| formula | symmetry | system | functional | remark | result |
|---|---|---|---|---|---|
| SiF₂/Ir(100) | - | - | rev-vdW-DF2 | this method missed its lab check | adsorption energy E_ads (negative = bound) -3.37 eV; formation energy E_f with respect to gaseous HF, SiH₄ and H₂ -4.46 eV |
| a Si dangling bond (backed by two O and one Si) near the interface of SiO2 on Si(111) | - | 1.4 Å into the amorphous SiO2 from interface 1, total charge 0, reaction: Si-H + HF → Si-F + H2 | HISS + transition-state theory with a kT/h prefactor | one path at one site in one model; an end point may not be fully relaxed; the products have a lower arrangement; not checked against measurements | log10 k_−1 (k_−1 in s⁻¹, reverse step, ZPE-corrected) at 125 °C -13.7; log10 k_−1 (k_−1 in s⁻¹, reverse step, ZPE-corrected) at 400 °C -2.6 |
| amorphous In-Ga mixed oxide with a molar In-to-Ga ratio of 3:1 | - | O atom (neighbours Ga at 1.85 Å (which has 4 O), Ga at 1.88 Å (5 O), In at 2.30 Å (6 O), In at 2.44 Å (6 O)), defect-free quenched configuration #8, spectral broadening 1 eV, measured ZnO peak used as the energy calibration standard | r2SCAN with a full core hole | not checked against measurements; a learned potential made the glass | O K-edge absorption cross section at the 1st of 4 peaks 1.25 Mb; absolute height of the 2nd of 4 peaks in the oxygen K-edge absorption spectrum 0.73 Mb; O K-edge XANES peak cross-section (peak 3 of 4) 0.86 Mb; peak absorption cross section σ_peak at the oxygen K edge (4th peak out of 4) 0.38 Mb |
| Ge(001)-(2×1), bare except at the reaction site | - | reaction Si2H5* → SiH2* + SiH3* (decomposition of an adsorbed fragment; the group's SiH3 moves to a surface Ge atom that is bonded to its site, and its Si atom bonds to a surface Ge atom that is bonded to its site) at neighbouring atoms of two dimers in one row (Ge-Si2H5 and Ge-H), periodic surface cell, 2.56 nm² | RPBE//r2SCAN+rVV10 | r2SCAN+rVV10 missed its lab check on barriers; a state with two lone dangling bonds may have a lower, spin-polarized form | activation energy barrier (E_a) 0.62 eV; reverse barrier height E_b,rev 0.37 eV |
| m-zirconia | - | Ag_{Zr} defect, spin state with total moment 0 μB for defect charge +1 and 1 μB for defect charge 0 | r²SCAN | the same atoms are lower as another defect; the spin is unsure; one charge is never the lowest (negative U); such values missed their lab check | lattice relaxation energy in charge state 0, starting from the relaxed structure of charge state +1 1.62 eV |
| HfZrO₄ (HZO) | Pc | La_{Hf} defect, polar orthorhombic phase, Hf and Zr in alternate (001) planes, charge +2, spin 3/2, about C1 symmetry, nucleus: Zr with 7 O at 2.03 to 2.28 Å, 8.26 Å from the atom with the most spin | HSE06 | a lower, rearranged state exists; the defect's images may have set the spin's place | ⁹¹Zr quadrupole coupling constant C_Q 23.4 MHz; asymmetry parameter of the electric-field-gradient (EFG) tensor 0.63; ∫(ρ↑ − ρ↓) dV over the atom's Voronoi cell 0.008 electrons; s-projected spin magnetization within the atom's PAW sphere 0.002 electrons; N_p↑ − N_p↓ in the atom's PAW sphere 0.003 electrons; d-orbital spin population in the atom's PAW sphere 0.002 electrons |
| vacant O site near the interface of amorphous Al₂O₃ on bixbyite-phase In₂O₃(001) | - | 2.5 Å into bixbyite In₂O₃ from interface 2, site bonded to 4 In | HSE06 | one site in one model | net spin polarization N↑ − N↓ in charge state +2 0.00 μB; shortest In···In separation across the vacancy, charge state +2 3.53 Å |
| zinc blende ZnO with Ga on 4.17% of the cation sites and compensating vacancies on 2.08% of the cation sites | - | stress-free, one quasi-random Zn45Ga2O48 cell | PBEsol | not checked against measurements | energy relative to the wurtzite-type (B4) structure 15.1 meV per formula unit |
| rutile tin dioxide | P4₂/mnm | Ag_{Sn} defect, spin state with total moment 0 μB for defect charge +1 and 1 μB for defect charge 0 | HSE06 | the carrier changes its orbital on the way; from an extrapolated curve; such barriers missed their lab check, and real ones can be far lower | classical barrier to electron trapping by the defect in charge state +1, from configuration-coordinate curves 0.36 eV |
| cubic boron arsenide | F4̄3m | diffusion of B-site Ge via B vacancies, path: the lowest for long-range travel, charge -2 | r²SCAN | a rival form or path lies close; not checked against measurements | energy barrier to migration with the cell volume changed hydrostatically by -1.5% 3.855 eV; energy barrier to migration with the cell volume changed hydrostatically by +1.5% 3.776 eV; diffusion barrier with -2% equibiaxial strain applied in the (001) plane (most favourable orientation) 3.694 eV; diffusion barrier with +2% equibiaxial strain applied in the (001) plane (most favourable orientation) 3.553 eV; lowest migration barrier over all orientations with uniaxial stress along [110] giving -1% strain 3.775 eV; lowest migration barrier over all orientations with uniaxial stress along [110] giving +1% strain 3.761 eV |
| amorphous In-Ga-Zn oxide (In:Ga:Zn = 2:1:3) | - | Zn atom (bonded to 4 O; 3.75 Å from the defect) at an O vacancy (charge 0; the missing O was bonded to 3 In and 1 Zn; nearest metals In at 1.7 Å, Zn at 1.9 Å, In at 2.5 Å, In at 2.6 Å and In at 3.2 Å) | r²SCAN | not checked against measurements; a learned potential made the glass; includes a lasting rearrangement of the glass; with the core hole its sign may differ | Zn 1s binding energy shift in the initial-state approximation, relative to the Zn mean in the pristine film 0.45 eV; Zn 1s BE shift (initial state only, same atom, defective minus pristine) 0.13 eV |
| reaction Ni(dmap)* → Ni* + dmap* on Al-terminated NiAl(100) | - | dmap: 1-dimethylamino-2-propoxide | optB88-vdW//rev-vdW-DF2 | this method puts whole depositions too far uphill | reaction energy relative to isolated adsorbed species, without coadsorbate interactions 0.14 eV |